First-principles data

According to DFT-PBEsol, Ba₄Sr₄Ca₅ [I4/m, no. 87] has a formation energy per atom of 0.0 eV atom⁻¹.
At the DFT-r2SCAN level, the (001) Sc₆Ru₅Sn surface [Immm, no. 71] (13.5 Å thick film) shows a mean nearest-neighbour (NN) spacing of 2.736 Å, a slab thickness d between the centres of the outermost atoms of 11.62 Å and a minimum atomic pair distance r_min of 2.653 Å.
At the vdW-DF3-opt1 level, the (001) surface of BaSiSe3 [C2/m] (21.3 Å film) (remark: doubtful: it includes the strain energy of another functional's geometry) shows a surface energy of 0.3 J/m².
According to DFT-PBEsol, a Sb atom occupying a Ge lattice site in GeSi₇ [R-3m, no. 166] (biaxial ε_∥ = +0.8% in (0001) ({111} in cubic indices), 1/4 substitution) has a ΔE_sub of 0.1 eV.
According to DFT-r2SCAN, a neutral B interstitial defect in MnFe₅Co₂ [I4/mmm, no. 139] (32-atom supercell) has a density of states N(E) averaged over approximately E_F ± 0.4 eV of 0.593 states/eV per atom, a spin polarization near the Fermi level of -36.79 %, a net spin magnetization integrated over the cell of 78.75 Bohr magnetons and a largest on-site spin moment of 3.126 Bohr magnetons.
At the r²SCAN+rVV10 level, the (111) AuGa₂ surface [Fm-3m, no. 225] (3.5 Å thick film) (remark: doubtful) shows a WF of 4.3 eV.
At the HISS level, the (010) Ni₃AgSn₂Bi surface [Cm, no. 8] (8.3 Å thick film) shows a density of states N(E) averaged over approximately E_F ± 0.2 eV of 0.417 states/eV per atom.
According to DFT (LDA), a Br atom occupying a Se lattice site (site 3 of 5) in NbMo₃S₃Se₅ [Cm, no. 8] (1 of 10 replaced) has a density of states N(E) averaged over approximately E_F ± 0.4 eV of 0.343 states/eV per atom.
At the DFT-PBEsol level, a Sn atom occupying an In lattice site in Sc₂InAlC [P4/mmm, no. 123] (1 of 6 replaced) shows a ΔE_sub of -0.4 eV.
According to DFT-HSE06, a Si atom occupying a Ga lattice site in GaAl₅As₆ [P-4m2, no. 115] (1 of 4 replaced) has a calculated largest gap near E_F of 1.823 eV and a calculated HOMO-LUMO gap of 0.000 eV.
At the DFT (LDA) level, a nanosheet of NbTe₅ [Cmcm, no. 63] (1 layer thick) shows a WF of 4.4 eV.
According to WC, Y₂RuIn₃ [P6₃/mmc, no. 194] has a density of states N(E) averaged over approximately E_F ± 0.4 eV of 0.600 states/eV per atom.
At the DFT-PBEsol level, a (001)-oriented film of Y₂Sb (t ≈ 8 Å, outermost Y atoms replaced with Lu) shows a density of states N(E) averaged over approximately E_F ± 0.2 eV of 0.814 states/eV per atom.
According to r²SCAN-L, a neutral missing Ni atom (5-fold site) in YNi₃Si₃ [I4/mmm, no. 139] (28-atom supercell) has a density of states N(E) averaged over approximately E_F ± 0.4 eV of 0.421 states/eV per atom.
At the DFT-r2SCAN level, a neutral Sc-on-Nb antisite in Sc2NbZn [P4/mmm] (32-atom cell, from the pure elements) shows a defect formation energy of -0.3 eV.
At the sX-LDA level, the (311) surface of fluorite-type PtAl2 [Fm-3m] (14.2 Å film) shows a WF of 4.5 eV.